We ran r2SCAN on a neutral Hf-on-Co antisite (13-fold site) in Hf2Co6B (space group P4/mmm) (36-atom cell) and found that its average outward displacement of the defect's nearest neighbors is 0.070 Å and its maximum host-atom displacement is 0.190 Å.

We ran HSE06 on substitutional Ga on the Fe site (Ga_Fe) in Heusler Co₂FeSi (1 in 8) and found that its electronic density of states near the Fermi level (within about 0.4 eV) is 0.115 states/eV per atom, its spin polarisation near the Fermi level is 98.58 %, its total spin magnetic moment of the cell is 43 Bohr magnetons and its largest atomic spin magnetic moment is 3.289 Bohr magnetons.

We ran PET-OMat-S (machine-learned potential) on a neutral Nb vacancy in Rb3NbSeTe3 (space group R3m) (32-atom cell, from the pure elements) and found that its formation energy is 2.74 eV.

We ran PBEsol on neutral N at an interstitial site (Nᵢ) in CaNiRuGe₂ (space group #119) (25-atom cell, from the pure elements) and found that its formation energy is 0.65 eV.

When Y₃Pt(001) (space group #62) (9.7 Å film) is calculated with r2SCAN, the nearest-neighbor distance averaged over all atoms is 2.781 Å, the height difference between the highest and lowest nuclei in the film is 7.859 Å and the minimum nearest-neighbour distance is 2.725 Å.

We ran r2SCAN on SrRuIrSi₂ (space group #119) and found that its ΔE_f is -0.87 eV/atom.

When Hf substituting for La in La3Pt3Bi4 (space group I-43d) (8.33% Hf) is calculated with rev-vdW-DF2, the electronic density of states near the Fermi level (within about 0.4 eV) is 0.740 states/eV per atom.

We ran r2SCAN on Hf₃Zr₃Fe₈In₂ (space group #8) and found that its ΔE_f is 0.04 eV/atom.